Computed values

r2SCAN run on Au2PdMg3La3 in P-62m finished: states at the Fermi level per eV per atom of its element (La 5d) = 1.31, states at the Fermi level per eV per atom of its element (La 4f) = 0.17, states at the Fermi level per eV per atom of its element (Pd 4d) = 0.13, states at the Fermi level per eV per atom of its element (Au 5d) = 0.058
r²SCAN+rVV10 run on Ag4RbCl7 in Immm finished: states at the Fermi level per eV per atom of its element (Ag 4d) = 0.47, states at the Fermi level per eV per atom of its element (Cl 3p) = 0.37
r²SCAN+rVV10 run on Ba2Te2Se5 in Imma finished: states at the Fermi level per eV per atom of its element (Ba 5d) = 0.025, states at the Fermi level per eV per atom of its element (Te 5s) = 0.024, states at the Fermi level per eV per atom of its element (Te 5p) = 0.48, states at the Fermi level per eV per atom of its element (Se 4p) = 0.15
r2SCAN run on CrW3Ta4 in P4/mmm finished: states at the Fermi level per eV per atom of its element (Ta 5d) = 0.46, states at the Fermi level per eV per atom of its element (W 5d) = 0.66, states at the Fermi level per eV per atom of its element (Cr 3d) = 1.06
r2SCAN run on Sr2Pd3Zn6 in P-62m finished: states at the Fermi level per eV per atom of its element (Sr 4d) = 0.51, states at the Fermi level per eV per atom of its element (Pd 4d) = 0.14, states at the Fermi level per eV per atom of its element (Zn 3d) = 0.006
r2SCAN run on FeNi5Al4 in P4/mmm finished: states at the Fermi level per eV per atom of its element (Fe 3d) = 0.82, states at the Fermi level per eV per atom of its element (Ni 3d) = 0.53, states at the Fermi level per eV per atom of its element (Al 3p) = 0.24
r2SCAN run on InAu2Te in P4/mmm finished: states at the Fermi level per eV per atom of its element (Au 5d) = 0.10, states at the Fermi level per eV per atom of its element (In 5s) = 0.13, states at the Fermi level per eV per atom of its element (In 5p) = 0.37, states at the Fermi level per eV per atom of its element (Te 5s) = 0.038, states at the Fermi level per eV per atom of its element (Te 5p) = 0.48
r2SCAN run on BaAgO2 in Cmcm finished: states at the Fermi level per eV per atom of its element (Ag 4d) = 0.23, states at the Fermi level per eV per atom of its element (Ba 5d) = 0.018, states at the Fermi level per eV per atom of its element (O 2p) = 0.17
r²SCAN+rVV10 run on BiRuY3 in P21/m finished: states at the Fermi level per eV per atom of its element (Y 4d) = 0.60, states at the Fermi level per eV per atom of its element (Ru 4d) = 0.45, states at the Fermi level per eV per atom of its element (Bi 6s) = 0.012, states at the Fermi level per eV per atom of its element (Bi 6p) = 0.11
r2SCAN run on Os2CaP2 in I4/mmm finished: states at the Fermi level per eV per atom of its element (Ca 3d) = 0.15, states at the Fermi level per eV per atom of its element (Os 5d) = 0.30, states at the Fermi level per eV per atom of its element (P 3p) = 0.11
r2SCAN run on SrHfTaIr2 in I-4m2 finished: states at the Fermi level per eV per atom of its element (Sr 4d) = 0.41, states at the Fermi level per eV per atom of its element (Hf 5d) = 0.69, states at the Fermi level per eV per atom of its element (Ta 5d) = 0.99, states at the Fermi level per eV per atom of its element (Ir 5d) = 0.22
r2SCAN run on ZrCuZn in P63/mmc finished: states at the Fermi level per eV per atom of its element (Zr 4d) = 0.98, states at the Fermi level per eV per atom of its element (Cu 3d) = 0.12, states at the Fermi level per eV per atom of its element (Zn 3d) = 0.015
r2SCAN run on La2NiAu in Pmc21 finished: states at the Fermi level per eV per atom of its element (La 5d) = 1.20, states at the Fermi level per eV per atom of its element (La 4f) = 0.11, states at the Fermi level per eV per atom of its element (Ni 3d) = 0.34, states at the Fermi level per eV per atom of its element (Au 5d) = 0.063
r2SCAN run on PtVTa2N in P4/mmm finished: states at the Fermi level per eV per atom of its element (Ta 5d) = 0.74, states at the Fermi level per eV per atom of its element (V 3d) = 0.54, states at the Fermi level per eV per atom of its element (Pt 5d) = 0.28, states at the Fermi level per eV per atom of its element (N 2p) = 0.12
r2SCAN run on Sn2In3CoCa3 in P-62m finished: states at the Fermi level per eV per atom of its element (Ca 3d) = 0.14, states at the Fermi level per eV per atom of its element (Co 3d) = 0.60, states at the Fermi level per eV per atom of its element (In 5s) = 0.021, states at the Fermi level per eV per atom of its element (In 5p) = 0.11, states at the Fermi level per eV per atom of its element (Sn 5s) = 0.005, states at the Fermi level per eV per atom of its element (Sn 5p) = 0.30
r2SCAN run on CoSc4Se in Pnma finished: states at the Fermi level per eV per atom of its element (Sc 3d) = 0.75, states at the Fermi level per eV per atom of its element (Co 3d) = 0.39, states at the Fermi level per eV per atom of its element (Se 4p) = 0.028
r²SCAN+U run on quadruple perovskite Mn4Cu3SmO12 finished: states at the Fermi level per eV per atom of its element (Sm 5d) = 0.004, states at the Fermi level per eV per atom of its element (Cu 3d) = 0.050, states at the Fermi level per eV per atom of its element (Mn 3d) = 0.39, states at the Fermi level per eV per atom of its element (O 2p) = 0.076
r2SCAN run on Co6WTi in Cmmm finished: states at the Fermi level per eV per atom of its element (Ti 3d) = 0.13, states at the Fermi level per eV per atom of its element (W 5d) = 0.11, states at the Fermi level per eV per atom of its element (Co 3d) = 0.60
r2SCAN run on IrNbSi in P21/m finished: states at the Fermi level per eV per atom of its element (Nb 4d) = 0.71, states at the Fermi level per eV per atom of its element (Ir 5d) = 0.32, states at the Fermi level per eV per atom of its element (Si 3p) = 0.076
r2SCAN run on InZn5Ti6 in Immm finished: states at the Fermi level per eV per atom of its element (Ti 3d) = 0.73, states at the Fermi level per eV per atom of its element (Zn 3d) = 0.014, states at the Fermi level per eV per atom of its element (In 5s) = 0.007, states at the Fermi level per eV per atom of its element (In 5p) = 0.21
r2SCAN run on CaMg2Pd in Cmcm finished: states at the Fermi level per eV per atom of its element (Ca 3d) = 0.61, states at the Fermi level per eV per atom of its element (Pd 4d) = 0.11
r2SCAN run on In2Ag3Ba in Cmcm finished: states at the Fermi level per eV per atom of its element (Ba 5d) = 0.91, states at the Fermi level per eV per atom of its element (Ag 4d) = 0.058, states at the Fermi level per eV per atom of its element (In 5s) = 0.073, states at the Fermi level per eV per atom of its element (In 5p) = 0.62
r2SCAN run on Ti2CAs in P63/mmc finished: states at the Fermi level per eV per atom of its element (Ti 3d) = 0.87, states at the Fermi level per eV per atom of its element (C 2p) = 0.15, states at the Fermi level per eV per atom of its element (As 4s) = 0.013, states at the Fermi level per eV per atom of its element (As 4p) = 0.58
r2SCAN run on Pt2CaGe2 in P4/nmm finished: states at the Fermi level per eV per atom of its element (Ca 3d) = 0.31, states at the Fermi level per eV per atom of its element (Pt 5d) = 0.35, states at the Fermi level per eV per atom of its element (Ge 4s) = 0.050, states at the Fermi level per eV per atom of its element (Ge 4p) = 0.39